| crystal | symmetry | system | method | result |
|---|---|---|---|---|
| Nb2ZnAl3 | P6_3/mmc, no. 194 | - | HSE06 | N(E) within ~0.4 eV of E_F 0.307 states/eV per atom |
| K4CuAgSbBi | Cm, no. 8 | - | PET-OMAD-S (machine-learned potential) | atomic volume 33.0 A^3/atom |
| (100)-oriented YRh2As2 surface | P4/nmm, no. 129 | 8.3 Å film | r2SCAN | average distance from each atom to its closest neighbor 2.528 angstrom; extent of the slab's atomic coordinates along the surface normal 7.111 angstrom; minimum atomic pair distance r_min 2.344 angstrom |
| (110)-oriented Zr6C2N surface | P4_2/mnm, no. 136 | 7.7 Å film | HSE06 | N(E) within ~0.2 eV of E_F 0.638 states/eV per atom |